First-principles data

1. Pt2Si2Th (P4/nmm), (100) surface plane, 8.5 Å thick film: SevenNet-l3i5 (machine-learned potential) surface energy 1.21 J m⁻²
2. ordered In0.75Ga0.25Te (Pm), nanosheet, 2L: r2SCAN+rVV10 electron effective mass 0.18 m0
3. CdO6Zn5 (P3m1), zinc-site iron (site 2 of 5), site fraction 1/20: LDA+U (remark: doubtful: the moment doesn't fit the electron count, so bands are partly filled on this k-mesh) calculated E_LUMO − E_HOMO 0.000 eV
4. orthorhombic lanthanum gallate, (001) surface plane, 5.5 Å thick film: PBE+D3 calculated smallest direct gap 2.466 eV; vs lab value: bulk LaGaO3 (orthorhombic perovskite, Pnma): band gap 4.4 eV
5. GeHf3O16Si2Sn2 (Pmm2): DFT-PBEsol average distance d_avg from Hf to the 6 nearest atoms 2.055 angstrom
6. Si2CGe (P3m1), (11-20) surface, 8.5 Å film: DFT-r2SCAN VBM depth below vacuum 4.58 eV
7. Ga6Se5Te, nanosheet: DFT-PBE mixing enthalpy ΔH_mix with respect to GaTe and GaSe in the same 2D structure 5.432 meV per atom
8. ordered Hf0.5Ti0.5Ge (Amm2): DFT-PBE volume per atom 17.6 Å3/atom
9. CoFe2Ni (P4/mmm): DFT-PBE volume per atom 11.5 Å3/atom
10. ordered CuIn0.5Al0.5O2 (P2/m): DFT-PBEsol a-axis lattice constant 5.409 angstrom, b-axis length 3.060 angstrom, cell length c 5.970 angstrom
11. t-zirconium dioxide, (100) surface plane, 9.1 Å thick film: DFT-PBE electron affinity χ 2.18 eV; vs lab value: ZrO2 (phase not stated): electron affinity 2.5 eV
12. scrutinyite-type tin dioxide, (001) surface plane, 13.1 Å thick film: DFT-r2SCAN electron affinity χ 6.46 eV; vs lab value: SnO2 (P42/mnm): electron affinity 4.8 eV
13. ordered Sb2Se0.5Te2.5 (C2/m), nanosheet, 1L: HSE06@PBE calculated band gap 0.95 eV
14. Ge2N4Si (Pm), nitrogen-site oxygen (site 1 of 8), site fraction 1/16: PBEsol+D3(BJ) net spin magnetization integrated over the cell 0.940 Bohr magnetons, largest atomic spin magnetic moment 0.176 Bohr magnetons
15. Sb2SeTe2 (P21/m): DFT-PBE average distance d_avg from Se to the 3 nearest atoms 2.831 angstrom
16. ordered Sn0.125Si0.875C (R3m), carbon-site nitrogen (site 7 of 8), dopant: N, 12.5%: DFT-PBEsol a-axis lattice constant 3.107 angstrom, cell length c 62.60 angstrom, average nearest-neighbor distance at the 4-coordinate dopant site 2.060 angstrom, ΔV/V (per-atom volumes) -0.965 %